DFT results

HfO2 (space group Pca21), Zr on Hf's site next to a vacancy of O, charge +1, spin 1/2, on the O site with 3 Hf at a mean 2.10 Å, about C1 symmetry, nucleus: Hf with 6 O at 2.01 to 2.22 Å, 3.92 Å from the atom with the most spin by DD-PBE0 on HSE06 geometries (remark: the electron may be partly the host's own; the isotropic part lacks core polarization) -> ¹⁷⁷Hf isotropic hyperfine parameter a_iso 50.0 MHz, ¹⁷⁷Hf anisotropic hyperfine parameter b (A∥ = a + 2b) 7.20 MHz
HZO (HfZrO4) (space group Pc), La(Hf)-V(O) pair, polar orthorhombic phase, Hf and Zr in alternate (001) planes, charge 0, spin 1/2, on the O site with 2 Hf and 1 Zr at a mean 2.11 Å, about C1 symmetry, nucleus: Hf with 6 O at 2.03 to 2.22 Å, 3.6 Å from the atom with the most spin by DFT-HSE06 (remark: the isotropic part lacks core polarization) -> ¹⁷⁷Hf isotropic hyperfine parameter a_iso 53.8 MHz, ¹⁷⁷Hf anisotropic hyperfine parameter b (A∥ = a + 2b) 8.19 MHz
HfSiO4 (space group I41/amd), La on Hf's site next to P on Si's site, charge +1, spin 1/2, about C2v symmetry, nucleus: Hf with 8 O at 2.08 to 2.34 Å, 2.15 Å from the atom with the most spin, mean of 2 alike by PBEsol on HSE06 geometries (remark: not a gapped ground state in this method; the isotropic part lacks core polarization) -> ¹⁷⁷Hf isotropic hyperfine parameter a_iso -5.26 MHz, ¹⁷⁷Hf anisotropic hyperfine parameter b (A∥ = a + 2b) 1.25 MHz
corundum (alumina), Hf(Al)-La(Al) pair, charge +2, spin 1/2, about C1 symmetry, nucleus: Hf with 6 O at 1.99 to 2.08 Å, part of the defect, 5.39 Å from the atom with the most spin by r²SCAN on HSE06 geometries (remark: the isotropic part lacks core polarization) -> ¹⁷⁷Hf isotropic hyperfine parameter a_iso -0.58 MHz, ¹⁷⁷Hf anisotropic hyperfine parameter b (A∥ = a + 2b) 0.03 MHz